First-principles data

r2SCAN meta-GGA gives Cs4Fe4O7F2 (P321) a net moment of 0.00 μB/atom. r2SCAN meta-GGA gives SrPtGa (Pnma) a net moment of 0.00 μB/atom. r2SCAN meta-GGA predicts that Li5Mn3P4 (P-42m) (remark: the magnetic order is undecided) has a net moment of 0.33 μB/atom. r2SCAN+rVV10 predicts that Ba2ZnO2Te (P4/mmm) has a net moment of 0.00 μB/atom. Measurements on GdFeNi4 (P6/mmm) find a saturation moment per atom of 0.542 μB. r2SCAN meta-GGA predicts that GdFeNi4 (P-6m2) has a net moment of 0.45 μB/atom. r2SCAN+rVV10 predicts that ZnTa2O6 (P312) has a net moment of 0.00 μB/atom. r2SCAN meta-GGA predicts that CaZrTiO5 (Pmn21) has a net moment of 0.00 μB/atom. r2SCAN meta-GGA gives RbTlBr3 (C2/m) a net moment of 0.00 μB/atom. r2SCAN+rVV10 gives K2Cu4Te3 (P-62m) a net moment of 0.00 μB/atom. r2SCAN meta-GGA predicts that lithium platinate (Li2PtO3) (C2/m) has a net moment of 0.00 μB/atom. r2SCAN meta-GGA predicts that MnCo2 (I4/mmm) has a net moment of 2.32 μB/atom. DFT (PBE) gives CoCr2O5 (C2/c) a net moment of 0.62 μB/atom. r2SCAN meta-GGA gives Ni(OH)2 (P-3m1) a net moment of 0.00 μB/atom. r2SCANh gives Rb2LiLuCl6 (Fm-3m) a net moment of 0.00 μB/atom. r2SCAN meta-GGA predicts that Sr3Os2Tc2O12 (P-4) has a net moment of 0.00 μB/atom. r2SCAN meta-GGA predicts that YScF6 (P-1) has a net moment of 0.00 μB/atom.